DFT results

When ordered InTe$_{0.5}$Se$_{0.5}$ (P2/m) is calculated with sX-LDA (remark: doubtful: it includes the strain energy of another functional's geometry), the energy of mixing from InTe and InSe in the R-3m structure is 9.331 meV/atom.